Calculated properties

compound & symmetry & theory & remark & density of states within about 0.2 eV of the Fermi level [states/eV per atom] \\
\hline
orthorhombic ScSi₂ & Cmcm & HSEsol & - & 0.289 \\
rhombohedral LiIr₂CuO₆ & R3 & PBEsol & - & 0.560 \\
tetragonal MnCoNi₂Al₄ & P4/mmm & AM05 & - & 0.638 \\
hexagonal TlCuO₂ & P6₃/mmc & OFR2 & doubtful: the average over energy may be far from the value at the Fermi level itself, and can even change the other way & 0.664 \\